Calculated properties

Crystal	Symmetry	Method	Energy relative to the competing phase assemblage in the random-phase approximation [meV atom⁻¹]
Al2Si2O7	C2/c	the RPA on the rivals' mixture (on r2SCAN's orbitals)	10